Within PBEsol, polar orthorhombic (Pca21) ZrO2 with Al on 6.25% of the cation sites and compensating vacancies on 1.56% of the O sites ((001) film at -3% biaxial strain, one quasi-random Zr30Al2O63 cell, single domain, axis 1 the long one and 3 along the polarization as counted from fluorite) (remark: not checked against measurements; functionals disagree widely) is found to have a piezoelectric stress constant e33 of -0.13 C m⁻².
Within rev-vdW-DF2, Al(CH3)Br(ads) on W(110) (remark: this method missed its lab check; a bond is so stretched that an adsorbate may be little more than its pieces; some starts fell apart, so it may be short-lived) is found to have a formation energy relative to Al(s), HBr(g), CH4(g) and H2(g) of -2.66 eV.
Within r2SCAN+rVV10, the surface formed by adsorbing HCl on bare rutile SnO2(110) at an areal density of 7.0 nm⁻² (1.29 nm² cell) (remark: a rebuilt layer, which a real surface needn't reach; sensitive to the slab's thickness) is found to have a broken backbonds per supercell of 2.
Within CCSD(T) with measured sublimation enthalpies, the reaction MoF6(g) + B2H6(g) → Mo(s) + 2 BF3(g) + 3 H2(g) is found to have a reaction enthalpy ΔH at T = 298 K of -7.82 eV.
Within PBEsol ΔSCF on r2SCAN+rVV10 geometries, a surface Al atom (bonded to 6 Ni and 4 Al, and to Br of the adsorbate; 0.1 Å above the adsorbate-free surface's top heavy atom; one of 2 alike) beside reacted SiBr4 (split into Br3Si (on Al and Ni) and Br (on Al and Ni)) on clean NiAl(110) (coverage 1.08 per nm²) (remark: its lab check passed, but had no case like this; its calibration, in a metal, may not carry over; other products may be lower) is found to have a BE(Al 2p3/2) relative to the Fermi edge with single-line experimental calibration of 72.79 eV.
N_O-H complex near the a-HfO2/a-InGaZn4O7 interface (0.5 Å into the amorphous InGaZn4O7 from interface 1) was studied in r2SCAN (remark: one site in one model; the passivant doesn't stay bonded at the defect; its depth differs with its charge; not checked against measurements), where its H binding energy relative to interstitial H 5.8 Å into a-InGaZn4O7, positive if bound, E_F at midgap of a-InGaZn4O7 equals 1.00 eV.
Within HSE06 on r2SCAN geometries, 4H-SiC:Ga (P63mc, 1.56% of C sites, [Ga] = 7.6×10²⁰ cm⁻³) (periodic array of neutral dopants, site beside 4 Si (hexagonal), at the undoped r2SCAN lattice, site symmetry 3m, no spin-orbit coupling) (remark: not checked against measurements; another form is close in energy, and other methods may prefer it) is found to have a calculated mean energy of the lowest minority-spin Ga p level in the gap (above the valence band edge) of 0.90 eV, a calculated bottom of the lowest minority-spin Ga p level in the gap (above the valence band edge) of 0.87 eV, a calculated top of the lowest minority-spin Ga p level in the gap (above the valence band edge) of 0.91 eV, a filling of the lowest minority-spin Ga p level in the gap of 100 % and a share on Ga of the lowest minority-spin Ga p level in the gap of 30 %.
An O atom (neighbours Zn at 1.96 Å (which has 4 O), In at 2.17 Å (6 O), In at 2.26 Å (6 O), In at 2.28 Å (6 O)) in amorphous indium gallium zinc oxide with an atomic ratio of In:Ga:Zn = 5:1:3 (defect-free, quenched sample 1, 1 eV broadening, energy scale calibrated to ZnO's measured peak) was studied in LAK with a full core hole on r2SCAN geometries (remark: not checked against measurements; a learned potential made the glass), where its O K-edge absorption cross section at the 1st of 3 peaks equals 1.35 Mb, its O K-edge XAS peak cross-section (peak 2 of 3) equals 0.61 Mb and its O K-edge NEXAFS cross section at the 3rd of 3 maxima equals 0.57 Mb.